Formula, Case, Theory, Remark, Result
"β-Si3N4(0001) surface with OH and NH densities of 6.0 and 6.0 nm⁻², respectively", "acetylacetone (enol) adsorbed, 1.50 nm² cell", transition-state theory on r2SCAN+rVV10, not checked against measurements; the slab has a lower form, "Arrhenius activation energy for molecular desorption (250 °C) 0.68 eV; log₁₀ of the Arrhenius prefactor for desorption of the intact molecule, in s⁻¹, at 250 °C 17.1; log10[k_des,mol (s⁻¹)] at 150 °C 9.0; log10[k_des,mol (s⁻¹)] at 250 °C 10.6; log10[k_des,mol (s⁻¹)] at 350 °C 11.6; log10[k_des,mol (s⁻¹)] at 450 °C 12.3"
amorphous Al2O3 with 7.2 OH/nm², "phenol adsorbed, 1.11 nm² cell", transition-state theory on HSE06-D3(BJ)//r2SCAN+rVV10, not checked against measurements; includes a surface proton's move; one patch of a glass that a learned potential made; the slab has a lower form, "Arrhenius activation energy for molecular desorption (250 °C) 1.35 eV; log10[k_des,mol (s⁻¹)] at 150 °C 2.1; log10[k_des,mol (s⁻¹)] at 250 °C 5.2; log10[k_des,mol (s⁻¹)] at 350 °C 7.2; log10[k_des,mol (s⁻¹)] at 450 °C 8.7"
clean tungsten (110) surface, "methoxytrimethylsilane adsorbed, 1.13 nm² cell", transition-state theory on optB88-vdW//r2SCAN+rVV10, not checked against measurements, "Arrhenius activation energy for molecular desorption (250 °C) 0.82 eV; log10[k_des,mol (s⁻¹)] at 150 °C 8.4; log10[k_des,mol (s⁻¹)] at 250 °C 10.3; log10[k_des,mol (s⁻¹)] at 350 °C 11.6; log10[k_des,mol (s⁻¹)] at 450 °C 12.5"
amorphous TiO2 with 4.1 OH/nm², "tetrakis(dimethylamido)titanium adsorbed on a full inhibitor layer of acetic acid (bound by AcOH + OH* → C2H3O2* + H2O; 4.1 per nm²), less one molecule per cell,, 1.46 nm² cell", transition-state theory on optB88-vdW//r2SCAN+rVV10, not checked against measurements; one patch of a glass that a learned potential made; with estimated vibrations, "Arrhenius activation energy for molecular desorption (250 °C) 0.98 eV; log10[k_des,mol (s⁻¹)] at 150 °C 7.1; log10[k_des,mol (s⁻¹)] at 250 °C 9.4; log10[k_des,mol (s⁻¹)] at 350 °C 10.9"
amorphous InGaZnO4 with 6.9 OH/nm², "HfCl4 adsorbed, 1.16 nm² cell", transition-state theory on ωB97M-V//r2SCAN+rVV10, not checked against measurements; includes a rearrangement of the surface; one patch of a glass that a learned potential made; the adsorbed molecule has a nearly broken bond; the slab has a lower form, "Arrhenius activation energy for molecular desorption (250 °C) 3.34 eV; log10[k_des,mol (s⁻¹)] at 150 °C -21.1; log10[k_des,mol (s⁻¹)] at 250 °C -13.5; log10[k_des,mol (s⁻¹)] at 350 °C -8.3; log10[k_des,mol (s⁻¹)] at 450 °C -4.6"
amorphous SiO2 with 4.1 OH/nm², "(2,4-dimethylpentadienyl)(ethylcyclopentadienyl)ruthenium adsorbed on a full inhibitor layer of acetic acid (bound by AcOH + OH* → C2H3O2* + H2O; 3.4 per nm²), less one molecule per cell,, 1.45 nm² cell", transition-state theory on HSE06-D3(BJ)//r2SCAN+rVV10, not checked against measurements; one patch of a glass that a learned potential made; the slab has a lower form; with estimated vibrations, "Arrhenius activation energy for molecular desorption (250 °C) 0.75 eV; log10[k_des,mol (s⁻¹)] at 150 °C 10.0; log10[k_des,mol (s⁻¹)] at 250 °C 11.7; log10[k_des,mol (s⁻¹)] at 350 °C 12.8"
clean ruthenium (0001) surface, "RuO4 adsorbed on a full inhibitor layer of methanethiol (bound by MeSH → CH3S* + ½ H2; 6.3 per nm²), 1.57 nm² cell", transition-state theory on r2SCAN+rVV10, "not checked against measurements; the adsorbed precursor is ionized, so this holds only at about one per cell; with estimated vibrations", "Arrhenius activation energy for molecular desorption (250 °C) 1.59 eV; log₁₀ of the Arrhenius prefactor for desorption of the intact molecule, in s⁻¹, at 250 °C 15.4; log10[k_des,mol (s⁻¹)] at 150 °C -3.6; log10[k_des,mol (s⁻¹)] at 250 °C 0.1; log10[k_des,mol (s⁻¹)] at 350 °C 2.5"
clean molybdenum (110) surface, "MoO2Cl2 adsorbed on a full inhibitor layer of methanethiol (bound by MeSH → CH3S* + ½ H2; 7.8 per nm²), 1.54 nm² cell", transition-state theory on r2SCAN+rVV10, "not checked against measurements; the adsorbed precursor is ionized, so this holds only at about one per cell; with estimated vibrations", "Arrhenius activation energy for molecular desorption (400 °C) 1.05 eV; log₁₀ of the Arrhenius prefactor for desorption of the intact molecule, in s⁻¹, at 400 °C 16.4; log10[k_des,mol (s⁻¹)] at 250 °C 6.3; log10[k_des,mol (s⁻¹)] at 400 °C 8.6; log10[k_des,mol (s⁻¹)] at 550 °C 10.0"
"hydroxylated monoclinic ZrO2(-111), with 4.5 bridging OH per nm²", "HfCl4 adsorbed on a full inhibitor layer of trimethoxy(propyl)silane (bound by Si(nPr)(OMe)3 + H* → SiC5H13O2* + CH4O; 2.3 per nm²), less one molecule per cell,, 1.33 nm² cell", transition-state theory on HSE06-D3(BJ)//r2SCAN+rVV10, not checked against measurements; with estimated vibrations, "Arrhenius activation energy for molecular desorption (250 °C) 3.44 eV; log10[k_des,mol (s⁻¹)] at 150 °C -23.7; log10[k_des,mol (s⁻¹)] at 250 °C -15.9; log10[k_des,mol (s⁻¹)] at 350 °C -10.6"
bare (100) face of TiN, "RuO4 adsorbed on a full inhibitor layer of thiophene (bound by thiophene → C4H3S* + ½ H2; 3.9 per nm²), 1.78 nm² cell", transition-state theory on r2SCAN+rVV10, not checked against measurements; its electronic state is in doubt; with estimated vibrations, "Arrhenius activation energy for molecular desorption (250 °C) 4.20 eV; log₁₀ of the Arrhenius prefactor for desorption of the intact molecule, in s⁻¹, at 250 °C 17.8; log10[k_des,mol (s⁻¹)] at 150 °C -32.3; log10[k_des,mol (s⁻¹)] at 250 °C -22.7; log10[k_des,mol (s⁻¹)] at 350 °C -16.2"
clean copper (111) surface, "(cyclopentadienyl)tris(dimethylamido)hafnium adsorbed on a full inhibitor layer of ethanol (bound by EtOH → C2H5O* + ½ H2; 4.7 per nm²), less one molecule per cell,, 1.48 nm² cell", transition-state theory on optB88-vdW//r2SCAN+rVV10, "not checked against measurements; the inhibitors move aside, over an unknown barrier; with estimated vibrations", "Arrhenius activation energy for molecular desorption (250 °C) 0.92 eV; log10[k_des,mol (s⁻¹)] at 150 °C 8.1; log10[k_des,mol (s⁻¹)] at 250 °C 10.2; log10[k_des,mol (s⁻¹)] at 350 °C 11.7"
amorphous Ta2O5 with 4.7 OH/nm², "MoO2Br2 adsorbed, 1.27 nm² cell", transition-state theory on r2SCAN+rVV10, not checked against measurements; includes a surface proton's move; one patch of a glass that a learned potential made; the slab has a lower form, "Arrhenius activation energy for molecular desorption (250 °C) 1.48 eV; log₁₀ of the Arrhenius prefactor for desorption of the intact molecule, in s⁻¹, at 250 °C 18.5; log10[k_des,mol (s⁻¹)] at 150 °C 0.9; log10[k_des,mol (s⁻¹)] at 250 °C 4.3; log10[k_des,mol (s⁻¹)] at 350 °C 6.6; log10[k_des,mol (s⁻¹)] at 450 °C 8.2"